Calculated properties

DFT-LDA gives a two-dimensional structure of CrCl3 (chromic chloride) a net magnetic moment μ of 0.0 Bohr magnetons per atom. PBE+U gives cubic Mn6BiO8 [Fm-3m] a net magnetic moment μ of 1.8 Bohr magnetons per atom. GGA-PBEsol predicts that rhombohedral LiFe6Ga4 [R-3m] ((0001) in-plane biaxial strain of -3%) has a net magnetic moment μ of 1.0 Bohr magnetons per atom. mBJ predicts that tetragonal Ca2NiWO6 [I4/m] (at the lattice parameters of Sr2NiWO6) has a net magnetic moment μ of 0.2 Bohr magnetons per atom. HSE06 hybrid DFT gives monoclinic CrTiCN [Cm] a net magnetic moment μ of 0.0 Bohr magnetons per atom. HSEsol gives hexagonal MnMoN2 [P-6m2] (at 3 GPa) a net magnetic moment μ of 0.0 Bohr magnetons per atom. GGA-PBEsol predicts that tetragonal Mn3AgN [P-4m2] (+2% biaxial strain parallel to (001), zero out-of-plane strain) has a net magnetic moment μ of 0.0 Bohr magnetons per atom. LDA (VWN) predicts that trigonal CoBr2 (cobaltous bromide) [P-3m1] (ferromagnetic configuration) has a net magnetic moment μ of 1.0 Bohr magnetons per atom. DFT-LDA predicts that hexagonal Li8CoO6 [P6_3cm] has a net magnetic moment μ of 0.3 Bohr magnetons per atom. GGA-PBE predicts that hexagonal ZrVS4 [P-6m2] (+1% biaxial strain parallel to (0001), zero out-of-plane strain) has a net magnetic moment μ of 0.1 Bohr magnetons per atom. GGA-PBEsol predicts that rhombohedral NiPt [R-3m] (ferromagnetic configuration) has a net magnetic moment μ of 0.5 Bohr magnetons per atom. As measured, NiPt (disordered, Fm-3m) has a saturation moment per atom of 0.25 μB (disordered, vibrating sample magnetometer). r2SCAN meta-GGA gives La3Ga5VO14 [P321] a net magnetic moment μ of 0.0 Bohr magnetons per atom. DFT-LDA gives cubic Mg3Mn [Pm-3m] a net magnetic moment μ of 0.8 Bohr magnetons per atom. GGA-PBEsol predicts that rhombohedral CoCu [R-3m] has a net magnetic moment μ of 0.8 Bohr magnetons per atom. GGA-PBE gives monoclinic Y2Co3Ge5 [C2/c] a net magnetic moment μ of 0.1 Bohr magnetons per atom. TASK predicts that MnZnOS [P3m1] (-1.5% uniaxial strain along [0001]) has a net magnetic moment μ of 1.2 Bohr magnetons per atom. GGA-PBEsol predicts that MnCoNi6 [C2/m] has a net magnetic moment μ of 1.1 Bohr magnetons per atom. AM05 predicts that trigonal Nb3Mo3CN5 [P3m1] has a net magnetic moment μ of 0.0 Bohr magnetons per atom. DFT-LDA gives TaCr5N6 [Cm] (spins ferromagnetic) a net magnetic moment μ of 0.0 Bohr magnetons per atom. GGA-PBE predicts that cubic PbRuO3 [Pm-3m] has a net magnetic moment μ of 0.3 Bohr magnetons per atom. GGA-PBE gives hexagonal Mg3CoAl9Si5 [P-62m] a net magnetic moment μ of 0.0 Bohr magnetons per atom. GGA-PBEsol gives tetragonal Cu2CoSiS4 [I-42m] ((001) in-plane biaxial strain of -0.8%) a net magnetic moment μ of 0.0 Bohr magnetons per atom. GGA-PBEsol predicts that tetragonal CrN (chromium(III) nitride) [I4/mmm] ((100) in-plane biaxial strain of -2.4%) has a net magnetic moment μ of 0.0 Bohr magnetons per atom. PBE+U gives orthorhombic CaNi2SnO6 [Amm2] a net magnetic moment μ of 0.2 Bohr magnetons per atom.